Calculated properties

Crystal  Space group  System  Method  Voigt–Reuss–Hill shear modulus [GPa]  VRH-averaged elastic modulus E [GPa]  νH  Longitudinal wave speed cL in a polycrystal [km/s]  Transverse acoustic velocity vT in polycrystalline form [km/s]  Debye temperature (elastic) [K]
monoclinic RhIrTi  P2/c, no. 13  SL with (m, n) = (2, 2)  MACE-MPA-0 (machine-learned potential)  104.8  273.8  0.307  5.383  2.841  386.7